Relaxed structures from a DFT study of these cases:
- an O vacancy with added 2 H near the interface of monoclinic HfO2(001) on amorphous SiO2
- an O vacancy near the interface of monoclinic HfO2(001) on amorphous SiO2

They can include metastable forms and reference structures, such as a clean host or a free molecule. Learned potentials proposed many of the starting structures, and made any amorphous part.

A periodic cell (H2Hf50O177Si39, charge +4), relaxed in r2SCAN:
268
Lattice="11.4649 0 0 0.1224 11.5557 0 0 0 26.6217" pbc="T T T"
O 10.458 1.845 0.093
O 0.505 4.081 0.054
O 2.855 8.643 0.107
O 7.938 8.833 0.103
O 3.411 11.318 0.074
O 1.173 6.734 0.198
O 6.132 4.175 0.312
O 2.764 2.279 0.53
O 9.634 5.308 0.549
O 0.571 9.312 0.492
O 7.431 0.262 0.638
Hf 5.659 11.425 0.66
Hf 10.007 9.017 0.947
Hf 3.464 6.766 0.957
O 5.397 7 1.013
Hf 0.756 2.242 1.192
Hf 7.75 4.499 1.22
Hf 4.682 3.2 1.333
Hf 9.129 0.758 1.37
Hf 2.356 10.121 1.501
Hf 0.123 5.575 1.552
Hf 6.857 8.041 1.629
O 3.546 4.88 1.74
O 1.133 0.306 1.769
O 8.282 2.672 1.814
O 10.628 7.357 2.017
O 5.913 9.773 1.992
O 5.452 1.473 2.372
O 10.114 10.68 2.43
O 0.911 3.783 2.548
O 7.72 6.164 2.498
O 3.302 8.398 2.603
O 10.789 1.752 2.739
O 3.827 11.024 2.723
O 6.291 4.02 2.822
O 1.686 6.313 2.805
O 8.591 8.658 2.766
O 3.546 2.906 3.237
O 10.326 5.101 3.238
O 8.08 0.49 3.313
O 1.246 9.746 3.29
Hf 0.188 0.004 3.641
Hf 7.159 2.275 3.605
O 6.013 7.658 3.641
Hf 2.611 4.648 3.68
Hf 9.517 6.941 3.684
Hf 4.725 9.454 3.703
Hf 3.92 1.114 3.989
Hf 10.874 3.338 4.143
Hf 1.771 7.948 4.129
Hf 8.668 10.268 4.124
Hf 6.356 5.567 4.191
H 6.556 8.163 4.288
O 1.917 0.83 4.387
O 8.848 3.004 4.505
O 4.357 5.448 4.467
O 11.23 7.56 4.575
O 6.626 9.829 4.683
O 5.868 1.325 5.033
O 1.315 3.638 5.106
O 8.259 5.852 5.147
O 10.513 10.521 5.074
O 3.67 8.281 5.181
O 11.141 1.438 5.35
O 4.313 10.807 5.284
O 6.59 3.798 5.395
O 2.088 6.084 5.422
O 8.922 8.322 5.413
O 3.612 2.065 5.908
O 10.508 4.336 5.985
O 1.38 8.969 5.95
O 8.24 11.207 6.015
O 6.02 6.709 6.083
Hf 6.21 11.201 6.168
Hf 1.594 1.742 6.282
Hf 8.515 3.959 6.342
Hf 10.87 8.589 6.346
Hf 3.946 6.373 6.369
Hf 9.922 0.374 6.74
Hf 3.122 9.649 6.748
Hf 5.297 2.809 6.76
Hf 0.791 5.044 6.792
Hf 7.861 7.138 6.792
O 8.965 2.166 7.135
O 2.223 11.453 7.058
O 4.396 4.577 7.162
O 11.314 6.835 7.248
O 6.199 1.078 7.689
O 1.67 3.343 7.717
O 10.92 10.228 7.686
O 8.62 5.573 7.785
O 4.058 7.929 7.807
O 5.083 10.328 7.794
O 0.122 1.258 7.943
O 7.038 3.614 8.015
O 9.341 8.162 8.021
O 2.446 5.924 8.059
O 2.086 9.289 8.533
O 8.874 0.058 8.567
O 4.274 2.441 8.559
O 11.188 4.696 8.646
O 6.76 7.122 8.672
Hf 7.948 1.87 8.937
H 7.339 10.634 8.91
Hf 1.14 11.117 8.891
Hf 3.303 4.22 9.016
Hf 10.261 6.474 9.105
Hf 5.521 8.651 9.075
Hf 4.713 0.612 9.307
O 7.362 9.737 9.283
Hf 0.182 2.874 9.398
Hf 9.553 9.762 9.38
Hf 7.085 5.177 9.501
Hf 2.454 7.521 9.522
O 2.764 0.204 9.67
O 9.65 2.437 9.874
O 5.09 4.894 9.873
O 0.532 7.08 9.971
O 11.353 10.12 10.232
O 6.624 0.786 10.267
O 2.043 3.148 10.319
O 8.97 5.391 10.419
O 0.489 0.969 10.536
O 4.415 7.686 10.456
O 5.159 10.183 10.519
O 7.341 3.277 10.553
O 2.836 5.577 10.684
O 9.717 7.959 10.683
O 4.358 1.593 11.053
O 8.975 10.847 11.106
O 2.143 8.803 11.168
O 11.259 3.834 11.273
O 6.707 6.005 11.527
Hf 2.325 1.182 11.561
Hf 9.234 3.604 11.641
Hf 7.038 10.511 11.623
Hf 4.697 5.834 11.735
Hf 6.152 2.179 11.848
Hf 0.141 8.231 11.789
O 7.337 8.643 11.924
Hf 10.755 11.526 11.857
Hf 3.891 9.425 11.991
Hf 1.551 4.556 12.107
Hf 8.394 7.007 12.343
O 3.104 11.129 12.357
O 5 3.808 12.531
O 1.472 6.835 12.628
O 10.954 9.816 12.716
O 9.654 1.645 12.799
O 7.261 0.64 12.889
O 2.551 2.839 12.865
O 4.029 7.629 13.038
O 0.747 0.614 13.093
O 7.625 3.041 13.076
O 9.3 4.96 13.095
O 10.47 7.048 13.131
O 5.531 10.472 13.12
O 3.267 5.335 13.341
O 4.795 1.536 13.6
Si 3.996 3.032 13.606
Si 8.281 1.684 13.703
O 0.415 4.737 13.665
Si 2.718 6.843 13.668
Si 10.551 5.582 13.962
O 1.616 9.801 14.24
Si 5.069 0.002 14.301
O 8.034 7.105 14.264
Si 0.891 11.293 14.462
O 10.835 11.086 15.022
O 3.865 3.43 15.107
O 2.291 7.404 15.114
O 3.977 10.923 15.101
O 8.237 1.664 15.31
O 6.181 0.256 15.41
O 10.364 5.425 15.543
O 8.936 9.234 15.466
O 1.621 0.445 15.649
Si 1.582 8.806 15.556
Si 8.21 7.786 15.73
O 11.479 8.675 15.892
Si 10.338 9.847 15.978
Si 6.91 1.399 16.291
Si 2.941 11.119 16.328
O 6.024 2.759 16.42
O 6.747 7.926 16.36
Si 4.619 3.588 16.53
O 4.769 5.179 16.728
O 2.388 9.627 16.705
O 9.047 7.02 16.907
Si 10.241 5.94 17.086
O 3.478 0.35 17.549
O 0.162 6.632 17.546
O 10.216 10.388 17.468
O 3.573 2.995 17.587
O 4.569 7.727 17.619
O 7.194 0.801 17.752
Si 6.073 8.342 17.764
Si 4.201 6.165 17.901
O 6.306 9.929 17.86
O 2.62 6.005 18.077
O 9.974 4.787 18.224
Si 3.101 1.693 18.405
O 1.519 1.669 18.68
Si 1.217 6.402 18.753
Si 7.023 11.078 18.75
O 6.664 7.696 19.143
Si 10.062 10.601 19.058
O 4.988 5.668 19.221
O 8.467 10.673 19.374
O 10.736 0.385 19.454
O 1.383 7.745 19.619
O 3.982 1.709 19.736
Si 10.709 4.419 19.667
O 0.652 5.218 19.693
Si 0.383 1.487 19.832
O 11.024 2.864 19.911
O 10.765 9.374 19.853
O 5.939 11.35 19.912
Si 6.152 6.44 20.028
O 7.395 5.471 20.327
Si 0.738 8.94 20.467
O 1.811 10.165 20.462
Si 4.819 0.762 20.73
O 9.813 4.866 20.944
O 1.174 1.047 21.205
O 5.466 6.821 21.465
O 3.665 -0.001 21.614
O 5.85 1.684 21.555
Si 8.341 5.013 21.552
Si 2.176 11.277 21.595
O 5.214 4.18 21.97
O 0.521 8.507 22.028
O 7.753 3.599 22.152
Si 6.256 3 22.363
Si 5.033 5.69 22.533
O 8.314 6.173 22.724
O 1.662 10.649 23.037
O 3.55 5.812 23.115
Si 0.723 9.348 23.383
O 5.986 5.809 23.849
O 6.059 2.512 23.918
Si 7.377 6.576 23.986
O 10.754 9.784 23.998
O 10.103 0.7 24.327
O 7.099 8.146 24.265
O 11.246 2.991 24.4
O 1.715 4.735 24.419
O 8.243 10.43 24.518
O 3.516 1.438 24.581
Si 3.244 5.189 24.574
O 1.331 8.406 24.57
O 10.68 5.493 24.763
Si 9.782 10.768 24.793
Si 4.799 2.435 24.886
O 4.114 3.883 25.029
Si 0.323 4.367 25.048
Si 11.067 1.621 25.181
Si 7.25 9.4 25.269
O 8.101 6.027 25.357
O 1.097 1.09 25.696
O 3.516 6.245 25.727
Si 9.657 6.205 25.773
O 5.917 10.145 25.776
Si 2.736 1.096 25.954
O 10.133 7.709 26.027
Si 1.368 8.216 26.153
O 5.204 1.811 26.369
O 9.938 10.778 26.437

A periodic cell (H2Hf50O177Si39, charge +4), relaxed in r2SCAN:
268
Lattice="11.4649 0 0 0.1224 11.5557 0 0 0 26.6217" pbc="T T T"
O 0.497 4.086 0.047
O 10.448 1.85 0.084
O 2.849 8.647 0.098
O 7.933 8.842 0.103
O 3.401 11.32 0.065
O 1.167 6.737 0.195
O 6.118 4.179 0.301
O 2.755 2.281 0.523
O 0.564 9.314 0.483
O 7.423 0.268 0.634
O 9.632 5.31 0.552
Hf 5.65 11.43 0.654
Hf 3.46 6.772 0.949
Hf 10 9.023 0.943
O 5.392 7.006 1.004
Hf 0.747 2.249 1.181
Hf 7.737 4.509 1.208
Hf 4.671 3.206 1.325
Hf 9.12 0.765 1.363
Hf 0.117 5.581 1.549
Hf 2.348 10.123 1.491
Hf 6.848 8.048 1.625
O 3.534 4.888 1.732
O 1.123 0.308 1.754
O 8.272 2.681 1.806
O 10.62 7.365 2.015
O 5.902 9.779 1.986
O 5.442 1.478 2.362
O 10.103 10.685 2.422
O 0.904 3.788 2.539
O 7.709 6.172 2.489
O 3.29 8.404 2.596
O 10.782 1.758 2.729
O 3.816 11.03 2.713
O 6.28 4.026 2.81
O 1.672 6.32 2.807
O 8.581 8.665 2.768
O 3.541 2.916 3.233
O 10.322 5.111 3.237
O 8.072 0.497 3.313
O 1.235 9.752 3.281
Hf 0.182 0.007 3.623
Hf 7.149 2.285 3.597
O 6.002 7.668 3.634
Hf 2.607 4.66 3.678
Hf 9.51 6.95 3.684
Hf 4.71 9.461 3.697
Hf 3.909 1.12 3.975
Hf 10.872 3.349 4.13
Hf 1.754 7.954 4.13
Hf 8.653 10.273 4.121
Hf 6.346 5.575 4.184
H 6.542 8.167 4.287
O 1.903 0.843 4.373
O 8.848 3 4.498
O 4.349 5.457 4.458
O 11.214 7.579 4.578
O 6.612 9.847 4.675
O 5.851 1.335 5.016
O 1.312 3.643 5.097
O 8.257 5.852 5.135
O 10.502 10.539 5.064
O 3.653 8.291 5.175
O 11.13 1.443 5.34
O 4.294 10.815 5.277
O 6.589 3.798 5.383
O 2.084 6.093 5.42
O 8.911 8.335 5.423
O 3.599 2.061 5.903
O 10.508 4.333 5.975
O 1.361 8.979 5.951
O 8.229 11.211 6.027
O 6.014 6.708 6.059
Hf 6.188 11.217 6.155
Hf 1.59 1.739 6.278
Hf 8.518 3.959 6.329
Hf 3.945 6.395 6.373
Hf 10.855 8.597 6.365
Hf 9.929 0.393 6.693
Hf 5.277 2.823 6.744
Hf 0.798 5.041 6.783
Hf 7.857 7.125 6.789
Hf 3.108 9.65 6.751
O 2.182 11.451 7.047
O 4.381 4.586 7.15
O 8.944 2.169 7.152
O 11.315 6.831 7.236
O 6.201 1.107 7.67
O 1.661 3.327 7.712
O 10.829 10.256 7.697
O 8.632 5.564 7.771
O 4.051 7.951 7.802
O 5.079 10.354 7.782
O 0.069 1.249 7.943
O 7.011 3.659 8.01
O 9.336 8.127 8.03
O 2.442 5.924 8.057
H 7.977 11.141 8.448
O 2.052 9.293 8.524
O 8.712 0.039 8.558
O 4.279 2.456 8.554
O 11.189 4.682 8.63
O 6.734 7.105 8.622
Hf 1.105 11.108 8.893
Hf 7.87 1.996 8.955
Hf 3.307 4.229 9.016
Hf 10.279 6.447 9.098
Hf 5.593 8.731 9.083
Hf 4.711 0.616 9.301
Hf 0.173 2.866 9.396
Hf 7.079 5.237 9.509
Hf 2.484 7.536 9.511
O 7.38 9.645 9.468
Hf 9.471 9.644 9.479
O 2.742 0.23 9.638
O 9.624 2.42 9.858
O 5.088 4.913 9.872
O 0.539 7.081 9.962
O 11.328 10.113 10.232
O 6.615 0.855 10.25
O 2.034 3.167 10.31
O 8.979 5.382 10.406
O 4.449 7.722 10.449
O 0.479 0.973 10.535
O 5.125 10.227 10.513
O 7.322 3.326 10.559
O 2.842 5.6 10.684
O 9.715 7.942 10.703
O 4.34 1.598 11.046
O 8.99 10.874 11.123
O 2.146 8.793 11.161
O 11.252 3.833 11.262
Hf 2.321 1.191 11.549
O 6.712 6.063 11.519
Hf 9.229 3.607 11.64
Hf 7.054 10.495 11.571
Hf 4.697 5.859 11.729
Hf 0.161 8.222 11.79
Hf 6.136 2.181 11.85
Hf 10.768 11.516 11.867
Hf 3.894 9.435 11.988
Hf 1.549 4.564 12.098
O 7.417 8.697 12.128
O 3.064 11.122 12.328
Hf 8.394 7.013 12.421
O 5.001 3.83 12.523
O 1.474 6.835 12.641
O 10.972 9.8 12.717
O 9.653 1.644 12.787
O 7.248 0.643 12.864
O 2.55 2.852 12.854
O 4.03 7.63 13.033
O 0.744 0.622 13.109
O 7.624 3.04 13.063
O 9.313 4.944 13.104
O 5.503 10.495 13.086
O 10.474 7.041 13.15
O 3.27 5.335 13.34
O 4.796 1.56 13.588
Si 3.992 3.06 13.599
Si 8.275 1.675 13.682
O 0.422 4.728 13.664
Si 2.726 6.842 13.675
Si 10.56 5.569 13.975
Si 5.067 0.017 14.277
O 8.05 7.021 14.339
O 1.622 9.805 14.251
Si 0.887 11.292 14.472
O 10.827 11.068 15.015
O 3.86 3.438 15.106
O 2.307 7.406 15.121
O 3.962 10.966 15.079
O 8.235 1.656 15.29
O 6.179 0.252 15.391
O 8.956 9.189 15.482
O 10.376 5.411 15.557
Si 1.603 8.81 15.567
O 1.598 0.439 15.675
Si 8.228 7.75 15.778
O 11.505 8.676 15.921
Si 10.346 9.832 15.984
Si 6.911 1.394 16.272
Si 2.945 11.132 16.328
O 6.026 2.756 16.403
O 6.764 7.906 16.397
Si 4.625 3.59 16.524
O 4.779 5.18 16.727
O 2.424 9.629 16.705
O 9.066 6.995 16.959
Si 10.262 5.914 17.106
O 3.484 0.359 17.55
O 10.214 10.396 17.465
O 3.585 3.001 17.589
O 0.189 6.602 17.551
O 4.576 7.724 17.638
O 7.196 0.8 17.735
Si 6.078 8.345 17.786
Si 4.22 6.158 17.911
O 6.311 9.932 17.86
O 2.643 5.989 18.105
O 9.997 4.764 18.246
Si 3.11 1.7 18.409
O 1.529 1.683 18.688
Si 7.03 11.085 18.743
Si 1.235 6.389 18.769
Si 10.069 10.607 19.056
O 5.022 5.658 19.222
O 6.668 7.714 19.172
O 8.474 10.685 19.372
O 10.75 0.386 19.452
O 1.388 7.742 19.62
O 3.989 1.714 19.742
Si 10.726 4.412 19.694
O 0.668 5.214 19.719
Si 0.397 1.485 19.842
O 10.772 9.377 19.846
O 11.037 2.859 19.947
O 5.948 11.358 19.906
Si 6.166 6.445 20.041
O 7.416 5.485 20.343
Si 0.742 8.939 20.463
O 1.821 10.159 20.462
Si 4.828 0.762 20.73
O 9.827 4.867 20.968
O 1.188 1.038 21.212
O 5.468 6.819 21.473
O 5.859 1.681 21.56
Si 8.353 5.015 21.569
Si 2.189 11.268 21.596
O 3.8 11.548 21.613
O 5.217 4.178 21.967
O 0.516 8.508 22.023
O 7.757 3.6 22.16
Si 6.26 3 22.364
Si 5.031 5.685 22.534
O 8.318 6.169 22.748
O 1.674 10.64 23.038
O 3.545 5.807 23.108
Si 0.723 9.346 23.379
O 6.055 2.517 23.921
O 5.98 5.801 23.854
Si 7.367 6.571 23.999
O 10.757 9.791 23.996
O 10.093 0.704 24.319
O 7.089 8.141 24.273
O 11.234 2.997 24.392
O 1.702 4.742 24.412
O 8.241 10.425 24.51
O 3.508 1.44 24.573
Si 3.233 5.19 24.569
O 1.324 8.397 24.564
O 10.665 5.496 24.76
Si 9.778 10.77 24.787
Si 4.79 2.438 24.881
O 4.1 3.884 25.026
Si 0.312 4.372 25.041
Si 11.056 1.627 25.172
Si 7.245 9.402 25.267
O 8.086 6.024 25.377
O 1.088 1.098 25.687
O 3.508 6.248 25.72
Si 9.648 6.206 25.776
O 5.913 10.151 25.77
Si 2.727 1.099 25.946
O 10.121 7.712 26.024
Si 1.362 8.216 26.147
O 5.194 1.813 26.364
O 9.932 10.784 26.43

A periodic cell (H2Hf50O177Si39, charge +3, net moment 1 μB), relaxed in r2SCAN:
268
Lattice="11.4649 0 0 0.1224 11.5557 0 0 0 26.6217" pbc="T T T"
O 10.462 1.843 0.097
O 0.5 4.082 0.061
O 2.851 8.636 0.111
O 7.918 8.824 0.089
O 3.414 11.314 0.078
O 1.159 6.73 0.195
O 6.134 4.168 0.317
O 2.764 2.277 0.534
O 9.621 5.309 0.544
O 0.567 9.309 0.497
O 7.432 0.245 0.642
Hf 5.659 11.415 0.657
Hf 3.441 6.754 0.988
O 5.378 6.969 1.048
Hf 9.998 9.015 0.956
Hf 0.756 2.24 1.204
Hf 7.746 4.49 1.238
Hf 9.124 0.765 1.381
Hf 4.692 3.19 1.356
Hf 2.356 10.115 1.51
Hf 0.108 5.577 1.563
Hf 6.843 8.029 1.623
O 3.534 4.855 1.734
O 1.138 0.305 1.768
O 8.283 2.669 1.818
O 5.859 9.741 1.937
O 10.617 7.357 2.017
O 5.454 1.454 2.38
O 10.117 10.677 2.424
O 7.709 6.16 2.499
O 0.901 3.782 2.552
O 3.291 8.39 2.597
O 10.791 1.75 2.742
O 8.58 8.661 2.746
O 3.816 11.016 2.744
O 6.285 4.003 2.828
O 1.692 6.308 2.788
O 10.316 5.107 3.239
O 8.109 0.513 3.304
O 3.553 2.892 3.255
O 1.24 9.743 3.286
Hf 0.194 0.006 3.649
Hf 7.151 2.265 3.643
Hf 2.603 4.634 3.683
Hf 9.492 6.947 3.7
O 6.031 7.672 3.661
Hf 4.722 9.448 3.708
Hf 3.939 1.099 4.014
Hf 1.757 7.942 4.131
Hf 8.675 10.282 4.115
Hf 10.858 3.341 4.153
Hf 6.348 5.564 4.203
H 6.596 8.191 4.274
O 1.92 0.821 4.393
O 4.339 5.455 4.44
O 8.841 3.026 4.511
O 11.214 7.557 4.574
O 6.628 9.918 4.561
O 5.877 1.29 5.054
O 1.307 3.633 5.106
O 8.237 5.886 5.147
O 10.529 10.529 5.072
O 3.651 8.273 5.164
O 11.137 1.449 5.347
O 4.324 10.776 5.308
O 6.586 3.785 5.391
O 2.069 6.076 5.407
O 8.908 8.353 5.398
O 3.607 2.047 5.915
O 1.362 8.962 5.944
O 10.5 4.355 5.982
O 8.256 11.235 5.984
O 5.985 6.623 6.088
Hf 6.228 11.094 6.224
Hf 1.588 1.744 6.284
Hf 10.847 8.596 6.345
Hf 8.501 4.012 6.356
Hf 3.932 6.358 6.363
Hf 9.912 0.39 6.735
Hf 3.101 9.648 6.742
Hf 5.308 2.772 6.752
Hf 0.783 5.049 6.793
Hf 7.768 7.248 6.823
O 2.183 11.448 7.043
O 8.971 2.196 7.135
O 4.37 4.544 7.134
O 11.315 6.842 7.243
O 6.221 1.057 7.684
O 1.665 3.345 7.717
O 10.914 10.243 7.684
O 8.59 5.619 7.8
O 4.039 7.941 7.772
O 0.116 1.271 7.947
O 4.954 10.433 7.856
O 7.032 3.618 8.008
O 2.451 5.921 8.046
O 9.354 8.183 8.027
O 2.068 9.295 8.527
O 8.858 0.059 8.558
O 4.287 2.432 8.556
O 11.175 4.697 8.639
O 6.751 7.096 8.738
Hf 7.946 1.88 8.928
Hf 1.139 11.125 8.886
Hf 3.314 4.212 8.999
Hf 5.554 8.693 8.984
H 7.39 10.636 8.968
Hf 10.251 6.485 9.089
Hf 4.719 0.599 9.298
Hf 0.183 2.88 9.395
O 7.379 9.765 9.405
Hf 9.564 9.773 9.381
Hf 7.101 5.186 9.491
Hf 2.47 7.527 9.5
O 2.754 0.226 9.663
O 9.654 2.437 9.875
O 5.097 4.889 9.859
O 0.535 7.084 9.954
O 11.361 10.122 10.234
O 6.626 0.801 10.264
O 2.047 3.153 10.313
O 8.98 5.399 10.438
O 4.43 7.693 10.406
O 0.487 0.976 10.544
O 5.17 10.185 10.507
O 7.35 3.279 10.55
O 2.837 5.582 10.665
O 9.717 7.965 10.681
O 4.355 1.59 11.063
O 8.996 10.871 11.12
O 2.148 8.799 11.15
O 11.265 3.841 11.272
O 6.714 6.016 11.532
Hf 2.333 1.185 11.554
Hf 9.237 3.606 11.634
Hf 7.054 10.505 11.619
Hf 4.706 5.855 11.697
Hf 6.152 2.182 11.833
Hf 0.149 8.23 11.767
Hf 3.901 9.426 11.949
Hf 10.77 11.528 11.864
O 7.386 8.663 12.011
Hf 1.562 4.562 12.085
Hf 8.406 6.998 12.342
O 3.087 11.117 12.34
O 5.007 3.818 12.514
O 1.479 6.845 12.618
O 10.985 9.814 12.716
O 9.66 1.646 12.806
O 7.258 0.643 12.888
O 2.555 2.849 12.859
O 4.039 7.643 13.012
O 0.75 0.63 13.115
O 7.624 3.044 13.072
O 9.323 4.938 13.109
O 10.48 7.041 13.124
O 5.517 10.482 13.107
O 3.283 5.347 13.32
O 4.798 1.55 13.603
Si 4.003 3.05 13.588
Si 2.733 6.852 13.645
Si 8.28 1.687 13.692
O 0.445 4.743 13.665
Si 10.574 5.576 13.954
Si 5.065 0.012 14.284
O 8.048 7.058 14.278
O 1.626 9.815 14.253
Si 0.89 11.297 14.472
O 10.833 11.073 15.03
O 3.872 3.447 15.093
O 2.315 7.41 15.099
O 3.97 10.953 15.097
O 8.235 1.664 15.303
O 6.178 0.249 15.403
O 10.395 5.426 15.542
O 8.951 9.2 15.47
Si 1.603 8.806 15.55
O 1.603 0.441 15.679
Si 8.217 7.755 15.728
O 11.502 8.664 15.898
Si 10.348 9.824 15.975
Si 6.91 1.392 16.276
Si 2.941 11.121 16.33
O 6.022 2.752 16.42
O 6.756 7.914 16.363
Si 4.621 3.586 16.516
O 4.774 5.175 16.731
O 2.41 9.62 16.706
O 9.041 6.989 16.919
Si 10.248 5.924 17.083
O 10.218 10.361 17.469
O 3.476 0.344 17.561
O 3.571 2.993 17.572
O 0.155 6.631 17.564
O 4.572 7.722 17.62
O 7.199 0.795 17.739
Si 6.079 8.334 17.763
Si 4.2 6.161 17.898
O 6.313 9.92 17.863
O 2.619 6.003 18.076
O 9.988 4.763 18.217
Si 3.106 1.695 18.401
O 1.524 1.681 18.685
Si 7.029 11.077 18.742
Si 1.217 6.394 18.76
O 6.662 7.688 19.147
Si 10.068 10.591 19.055
O 4.979 5.663 19.224
O 10.747 0.376 19.44
O 8.473 10.675 19.373
O 1.385 7.732 19.632
O 3.989 1.72 19.731
Si 10.712 4.407 19.667
O 0.657 5.204 19.697
Si 0.388 1.48 19.831
O 11.023 2.853 19.924
O 10.769 9.371 19.862
O 5.946 11.358 19.904
Si 6.144 6.433 20.029
O 7.386 5.459 20.321
Si 0.742 8.933 20.474
O 1.817 10.156 20.46
Si 4.825 0.768 20.722
O 9.807 4.863 20.934
O 1.177 1.036 21.204
Si 8.336 5.013 21.547
O 5.461 6.816 21.465
O 5.853 1.688 21.553
Si 2.184 11.269 21.593
O 3.794 11.554 21.601
O 5.206 4.179 21.977
O 0.528 8.503 22.033
O 7.749 3.602 22.155
Si 6.251 3.001 22.37
Si 5.027 5.69 22.541
O 8.31 6.183 22.705
O 1.678 10.641 23.035
O 3.548 5.822 23.127
Si 0.73 9.346 23.39
O 5.993 5.81 23.845
O 6.057 2.506 23.921
Si 7.379 6.587 23.974
O 10.761 9.793 23.989
O 7.091 8.156 24.243
O 10.106 0.702 24.33
O 11.247 2.991 24.406
O 1.714 4.733 24.423
O 8.252 10.425 24.505
O 3.516 1.438 24.588
Si 3.24 5.194 24.588
O 1.331 8.405 24.576
O 10.68 5.494 24.765
Si 9.787 10.768 24.796
Si 4.799 2.436 24.896
O 4.119 3.887 25.015
Si 0.323 4.368 25.059
Si 11.07 1.621 25.189
O 8.106 6.038 25.337
Si 7.247 9.406 25.258
O 1.1 1.084 25.692
O 3.51 6.243 25.745
O 5.917 10.167 25.741
Si 9.655 6.209 25.773
Si 2.737 1.093 25.964
O 10.127 7.715 26.022
Si 1.364 8.213 26.162
O 5.205 1.813 26.375
O 9.938 10.773 26.433
